DFT results

compound & space group & case & functional & remark & result \\
\hline
3C-SiC & - & substitutional K on the C site, charge +3, no free-carrier scattering, 1e20 defects/cm³ & PBEsol (partly with r2SCAN force constants) + T-matrix and Boltzmann transport & the same calculation in r2SCAN missed its lab check on dopants that give free carriers; the defect's scattering is probably a little low; may not be converged in the phonon mesh; from a small supercell, whose images affect the defect strongly & κ$_L$ (300 K, defect IFC perturbation only) 192 W/m·K \\
alpha-Al$_2$O$_3$ & R$\bar{3}$c & V_Al, charge -3, no free-carrier scattering, averaged over directions & r2SCAN + T-matrix and Boltzmann transport & this method missed its lab check on dopants that give free carriers; the defect's scattering is probably a little low; the change in the bonds probably reaches beyond the atoms calculated; a lower structure may have been missed; this charge state may not be the stable one & lattice thermal conductivity at room temperature for a defect concentration of 1 × 10¹⁷ cm⁻³ 39.5 W/m·K; lattice thermal conductivity κ$_L$ (300 K, 1e18 defects/cm³) 39.4 W/m·K; phonon contribution to the thermal conductivity at room temperature with 1 × 10¹⁹ defects per cm³ 37.9 W/m·K; lattice thermal conductivity at room temperature for a defect concentration of 1 × 10²⁰ cm⁻³ 29.7 W/m·K; phononic thermal conductivity at room temperature with 1 × 10²¹ defects per cubic centimetre 15.4 W/m·K \\
wurtzite AlN & - & C interstitial, charge +2, no free-carrier scattering, averaged over directions & HSE06 (partly with r2SCAN force constants) + T-matrix and Boltzmann transport & the same calculation in r2SCAN missed its lab check on dopants that give free carriers; the defect's scattering is probably a little low; from a small supercell, whose images affect the defect strongly; rough, as a distortion around the defect is nearly unstable & lattice thermal conductivity at room temperature for a defect concentration of 1 × 10¹⁷ cm⁻³ 338 W/m·K; lattice thermal conductivity κ$_L$ (300 K, 1e18 defects/cm³) 322 W/m·K; phonon contribution to the thermal conductivity at room temperature with 1 × 10¹⁹ defects per cm³ 240 W/m·K; lattice thermal conductivity at room temperature for a defect concentration of 1 × 10²⁰ cm⁻³ 101 W/m·K; phononic thermal conductivity at room temperature with 1 × 10²¹ defects per cubic centimetre 29.4 W/m·K \\
alpha-Ga$_2$O$_3$ & R$\bar{3}$c & substitutional Sn on the Ga site, charge +1, no free-carrier scattering, averaged over directions & HSE06 (partly with r2SCAN force constants) + T-matrix and Boltzmann transport & the same calculation in r2SCAN missed its lab check on dopants that give free carriers; the defect's scattering is probably a little low & lattice thermal conductivity at room temperature for a defect concentration of 1 × 10¹⁷ cm⁻³ 14.7 W/m·K; lattice thermal conductivity κ$_L$ (300 K, 1e18 defects/cm³) 14.7 W/m·K; phonon contribution to the thermal conductivity at room temperature with 1 × 10¹⁹ defects per cm³ 14.6 W/m·K; lattice thermal conductivity at room temperature for a defect concentration of 1 × 10²⁰ cm⁻³ 14.2 W/m·K; phononic thermal conductivity at room temperature with 1 × 10²¹ defects per cubic centimetre 11.5 W/m·K \\
cubic diamond (C) & - & Cl substitutional, charge +2, 1 unpaired electron, no free-carrier scattering, 1e20 defects/cm³ & r2SCAN + T-matrix and Boltzmann transport & this method missed its lab check on dopants that give free carriers; leaves out scattering by the defect's spin or reorientation & κ$_L$ (300 K, defect mass perturbation only) 876 W/m·K; κ$_L$ (300 K, defect IFC perturbation only) 623 W/m·K \\
ZnInGaO4 & R3m & Fe on Zn's site, ordered model, charge +1, 5 unpaired electrons, no free-carrier scattering, 1e20 defects/cm³, averaged over directions & HSE06 (partly with r2SCAN force constants) + T-matrix and Boltzmann transport & the same calculation in r2SCAN missed its lab check on dopants that give free carriers; leaves out scattering by the defect's spin or reorientation; the real, disordered material conducts heat much less well & κ$_L$ (300 K, defect mass perturbation only) 25.3 W/m·K \\